Calculations on triclinic CoPuO4(OH)2 [P-1] with r²SCAN+U yield a hole effective mass at 16° from the normal to the ac plane of 1.4 m_e, a hole eff. mass (15° from c) of 3.9 m_e and a m* of holes at 16° from the a-axis of 5.8 m_e. With r²SCAN+U, we obtain for β-NiUO4 a hole effective mass along the b axis of 2.4 m_e, a c-axis hole effective mass of 2.6 m_e and a hole effective mass along a of 11 m_e. With r²SCAN+U, we obtain for tetragonal Cs2V5O13 [I4mm] an in-plane (ab) hole effective mass of 40 m_e. With r²SCAN+rVV10, we obtain for tetragonal Ga2SbTe4 [P4/nnc] an in-plane (ab) hole effective mass of 0.41 m_e and a c-axis hole effective mass of 1.8 m_e. Calculations on C6H7NO6S2 [P-1] with r²SCAN+rVV10 yield a hole effective mass at 8° from [111] of 7.2 m_e and a hole effective mass at 5° from [10−1] of 29 m_e. With r²SCAN, we obtain for trigonal Fr2Sn(NH2)6 [P-3] an in-plane (ab) hole effective mass of 2.1 m_e and a c-axis hole effective mass of 44 m_e. Calculations on hexagonal Bi2Cu2Al2S3Cl8 [P6_3/m] with r²SCAN+rVV10 yield an in-plane (ab) hole effective mass of 0.46 m_e. With r²SCAN, we obtain for orthorhombic ordered Cs0.5Rb0.5PbF3 [Amm2] a hole effective mass along a of 0.71 m_e, a c-axis hole effective mass of 0.91 m_e and a hole effective mass along the b axis of 0.93 m_e. With r²SCAN+rVV10, we obtain for orthorhombic K2LiBaBr5 [Cmc2_1] a hole effective mass along the b axis of 2.0 m_e, a hole effective mass along a of 5.6 m_e and a c-axis hole effective mass of 16 m_e. With r²SCAN, we obtain for triclinic magnesium metatitanate [P-1] a hole effective mass at 10° from the b axis of 2.1 m_e, a hole effective mass at 14° from [10−1] of 3.4 m_e and a hole effective mass at 14° from [1−11] of 7.4 m_e. With r²SCAN+rVV10, we obtain for rhombohedral ordered Cs0.5K0.5GaBr4 [R-3] an in-plane (ab) hole effective mass of 7.8 m_e and a c-axis hole effective mass of 8.6 m_e. Calculations on orthorhombic Cs2Se3 [Cmc2_1] with r²SCAN+rVV10 yield a c-axis hole effective mass of 2.1 m_e, a hole effective mass along a of 3.3 m_e and a hole effective mass along the b axis of 12 m_e.